[DFT-r2SCAN] zinc-blende SiGe (F-43m), interstitial F next to interstitial O, an ordered alloy, charge -1, Cs symmetry, local vibrational mode: the 2nd highest of 7 found about its light atoms (remark: the defect has a further local mode, which wasn't calculated): harmonic frequency ω = 564 cm-1, harmonic vibrational frequency (64-site supercell, single k-point) = 554 cm-1, harmonic frequency ω with the defect oxygen atom labeled as ¹⁸O instead of ¹⁶O = 543 cm-1
[rev-vdW-DF2] surface reaction Al(CH3)Cl2_ads → Al(CH3)Cl_ads + Cl_ads on single-crystal Rh(211) (remark: this method puts whole depositions too far uphill): reaction energy with each species adsorbed separately = -0.39 eV
[rev-vdW-DF2 on r2SCAN+rVV10 geometries] SiO2 (amorphous, ordinary density, from bond switching), one NH3 molecule, bottleneck of one cell, ring = 7 Si + 7 O, d(bottleneck center–nearest atom) = 2.33 Å in the unperturbed host, guest–host d_min = 1.99 Å for H···O (remark: not checked against measurements; the glass is a bond-switching model): activation energy of permeability (peak of the lowest-barrier path across the glass, gas-phase reference) = 0.58 eV, overall diffusion barrier along the optimal minimum-energy path (MEP) through the glass, referenced to the lowest-energy site = 1.35 eV
[LAK on r2SCAN geometries] InGaZnO4 in the R3m structure with 6.25% Se occupancy of the O positions (dopant density 3.1×10²¹ cm⁻³), crystal with Ga and Zn in separate layers, periodic array of neutral dopants, site beside 1 Ga and 3 Zn, at the undoped r2SCAN lattice, site symmetry 3m, no spin-orbit coupling (remark: not checked against measurements; another form is close in energy, and other methods may prefer it; the valence band edge is ill-defined): doping shift ΔE_v of the lowest-energy component of the split VB edge = -1.262 eV, VBM spectral weight (lowest split component) = 7 %, doping-induced shift of the second-lowest VBM-derived level = -0.504 eV, spectral weight (SW) of the second lowest of the levels split from the top of the valence band = 21 %, shift on doping of the third-lowest level into which the valence band edge splits = 0.636 eV, spectral weight of the third-lowest level into which the valence band edge splits = 46 %
[scalar-relativistic MP2] isolated neutral Kr–I diatomic system, ΔE = E_pair − ΣE_atom, lowest electronic state identified (remark: not checked against measurements): pair interaction energy at an interatomic distance of 1.5 Å = 40.64 eV, pair interaction energy at an interatomic distance of 1.6 Å = 28.93 eV, pair interaction energy at an interatomic distance of 1.8 Å = 15.19 eV, pair interaction energy at an interatomic distance of 2 Å = 7.970 eV, pair interaction energy at an interatomic distance of 2.2 Å = 4.089 eV, pair interaction energy at an interatomic distance of 2.4 Å = 2.052 eV
[r2SCAN on HSE06 geometries] α-Al2O3 (R-3c, no. 167), Al vacancy defect (Vac_Al), charge +2, spin 3/2, about C1 symmetry, nucleus: Al with 6 O at 1.82 to 2.00 Å, 3.49 Å from the atom with the most spin (remark: a lower, rearranged state exists; the state is in doubt; the sign means little, as η is near 1): ²⁷Al quadrupolar coupling constant = -2.96 MHz
[harmonic transition-state theory on r2SCAN+rVV10//rev-vdW-DF2] the reaction SiCl2CH3* → CH3* + SiCl2* on Ni(111) (remark: the same calculation in rev-vdW-DF2 missed its lab check on barriers): log10 of the rate constant of the forward reaction in s⁻¹ at 200 °C = 3.8, log10 of the rate constant of the forward reaction in s⁻¹ at 300 °C = 5.3, log10 of the rate constant of the forward reaction in s⁻¹ at 400 °C = 6.3, log10(k_rev/s⁻¹) at 300 °C, per site at unit coverages = 6.5
[B2GP-PLYP-D3(BJ)//ωB97X-D3(BJ)] the gas-phase dissociation GaH2(NH2) → GaH2 + NH2 (remark: not checked against measurements): bond dissociation energy at 0 K = 3.99 eV
[LAK on r2SCAN geometries] amorphous In-Ga-Zn oxide (In:Ga:Zn = 3:1:1), O atom (bonded to 4 In; 2.84 Å from the defect) at interstitial H (charge -1; as H on metal; nearest metals Ga at 1.7 Å, In at 1.8 Å, Zn at 2.7 Å, In at 3.2 Å and In at 3.3 Å) (remark: such values missed their lab check; a learned potential made the glass; usually not the lowest form at this charge): C_Q(¹⁷O) = 1.75 MHz
[r2SCAN on r2SCAN+rVV10 geometries] unsupported 6-cation-layer slab model of the rutile (P42/mnm) TiO2 (101) surface, 2×1 slab model with a 50 Å² cross section, 2 HCl added to each of its two faces (remark: not checked against measurements; sensitive to the arrangement of H): magnitude of the vacuum-level step across the film = 0.00 eV
[HSE06+rVV10 on r2SCAN+rVV10 geometries] lone iridium (Ir) atom on free-standing monolayer h-BN with an isolated B vacancy, lattice stretched 6% in both in-plane directions (remark: not checked against measurements; leaving the opening costs more): barrier to cross the sheet from its landing position = 0.82 eV
[HSE06 on r2SCAN geometries] Al atom inserted into amorphous Al2SiO5, charge +1, Fermi level at the gap centre, ⟨lowest-energy site⟩ averaged over the simulation cells (remark: not checked against measurements; a learned potential made the glass): solution energy relative to a free Al atom = -3.90 eV
[r2SCAN+rVV10] β-Si3N4(0001) with 6.0 NH2 and 6.0 NH per nm², gain peak (mostly the N-H stretch of hydrogen-bonded NH bonded to two Si; the higher in wavenumber of 2 such) in the infrared difference spectrum (after less before, reacting groups only, field normal to the surface, 20 cm-1 line width) of the step N-H* + SiH2I2 → N-SiH2I* + HI, 1.5 nm² cell (remark: not checked against measurements; the product may have lower forms): IR intensity gain per cell, expressed as a single line of equal peak height = 20 km/mol
[ωB97X-D3(BJ)] the transition state of the gas-phase reaction HfCpCl3 + SiH3NHSiH3 → Hf(N(SiH3)2)CpCl2 + HCl, singlet path; second reactant: a molecular model of an imide bridge; surface modeled: silicon nitride: distance between the H and Cl atoms of the bond being made = 1.37 Å, BO_Mayer(H–Cl) of the forming bond = 0.76
[DFT-r2SCAN] reduced-density amorphous InGaZnO4 (ρ = 5.24 g cm⁻³), O atom (neighbours Ga at 1.88 Å (which has 5 O), Zn at 1.88 Å (3 O), In at 2.13 Å (5 O); 2.53 Å from the defect) at an O vacancy holding two H (charge +1; as two H on metals; the missing O was bonded to 2 Ga and 2 Zn; nearest metals Ga at 1.8 Å, Zn at 2.1 Å, Ga at 2.7 Å, Zn at 3.0 Å and Zn at 3.6 Å) (remark: a learned potential made the glass; the structure isn't a minimum in HSE06; this form is never the stable one in HSE06): isotropic component of the ¹⁷O hyperfine tensor = -37.0 MHz, principal ¹⁷O hyperfine coupling constant of smallest magnitude = -6.0 MHz, ¹⁷O hyperfine coupling A_yy (intermediate-magnitude principal value) = -7.0 MHz, largest-magnitude principal component of the oxygen-17 hyperfine interaction = -97.0 MHz
[LAK on r2SCAN geometries] amorphous In-Zn-O with In:Zn = 1:1, Zn atom (bonded to 5 O; 2.58 Å from the defect) at interstitial H (charge -1; as a hydroxyl; nearest metals Zn at 2.5 Å, Zn at 2.5 Å, Zn at 2.6 Å, In at 2.6 Å and In at 2.6 Å) (remark: such values missed their lab check; a learned potential made the glass; metals trap two of the electrons, and in HSE06 such forms are almost never as stable as charge +1): ⁶⁷Zn quadrupolar coupling constant C_Q = -10.3 MHz
[ωB97M-V//ωB97X-D3(BJ)] the gas-phase dissociative electron attachment e⁻ + RuF5 → RuF4⁻ + F (remark: not checked against measurements): 0 K thermochemical limit for the reaction = -2.09 eV
[DFT (LDA)] wurtzite-structure ZnO with 8.33% cation-site occupancy by aluminum and 4.17% charge-compensating metal-site vacancies, zero pressure, one Zn42Al4O48 SQS (remark: not checked against measurements): cell length a = 3.179 Å, lattice constant c = 5.112 Å
[transition-state theory with Eckart tunneling on CCSD(T)//ωB97X-D3(BJ)] gas-phase ligand exchange between GeCl4 and AlH3 to form GeHCl3 and AlH2Cl (remark: not checked against measurements; part of the path wasn't followed, so the barrier may be higher; overstated, as the saddle lies below the reactants; its basis overbinds saddles with such heavy atoms, so the barrier is probably too low): log₁₀ of the second-order rate constant (cm³ molecule⁻¹ s⁻¹) in the infinite-pressure limit at 100 °C = -12.9, log₁₀ of the second-order rate constant (cm³ molecule⁻¹ s⁻¹) in the infinite-pressure limit at 200 °C = -13.0, log₁₀ of the second-order rate constant (cm³ molecule⁻¹ s⁻¹) in the infinite-pressure limit at 300 °C = -12.9, log₁₀ of the second-order rate constant (cm³ molecule⁻¹ s⁻¹) in the infinite-pressure limit at 400 °C = -12.9
[r2SCAN+rVV10] otherwise hydrogen-saturated 2×1 silicon (001) surface, band of the bend of SiH bonded to Cl and two Si (the lower in wavenumber of 2 such; one mode per cell) at the reacting site before the step Cl* + H* → HCl(g) (with one atom from each of two neighbouring top atoms that aren't dimerised (SiH-Cl and GeH-H); each site atom also has an outer H), 2.4 nm² supercell (remark: not checked against measurements; this method's intensities are noisy on Si and Ge, and weak ones by twofold or more): absolute IR intensity A per cell (E-field perpendicular to the surface) = 0.0 km/mol
[rev-vdW-DF2//r2SCAN+rVV10] Si(001)-(2×1):H surface, apart from the reacting sites, reaction SiH2Cl2(g) → SiH2Cl* + Cl* (dissociative adsorption; SiH2Cl goes to the Si atom and Cl to the Ga atom) at the two atoms of one dimer (bare Si and bare Ga), surface cell area 2.36 nm² (remark: r2SCAN+rVV10 missed its lab check on barriers): E_a from the adsorbed state = 0.38 eV, E_TS − E(separated reactants) = -0.05 eV, E_a,rev = 1.05 eV, energetic span of the reaction path (largest rise from any state to a later one) = 0.38 eV
[HSE06 on r2SCAN+rVV10 geometries] perovskite (CaTiO3)_8 containing 3 substitutional Zr at Ti positions, one SQS supercell relaxed to zero stress, P1 symmetry (remark: not checked against measurements): calculated band gap = 4.18 eV
[ωB97M-V/SMD//B3LYP-D4] intermediate in the aqueous oxidation of the Si-Sn bond of SiH3-SnH3 (a cluster model of SiGeSn) by HO2⁻, 3 further explicit waters, etchant at 1 mol/L, multistep oxidation; at this point: adduct: Wiberg bond index of the Si–Sn bond to the leaving group = 0.89, intrinsic atomic orbital partial charge on the central silicon atom = 0.49 e, IAO charge on the leaving Sn = 0.40 e, Si-O Wiberg bond order (new bond) = 0.34
[rev-vdW-DF2] CHC on Al-terminated gamma-TiAl(110): nearest surface Ti distance from adsorbate C = 2.02 Å, nearest surface Al distance from adsorbate C = 2.05 Å, adsorbate C–C bond length = 1.44 Å, internal C-H bond length of the adsorbate = 1.10 Å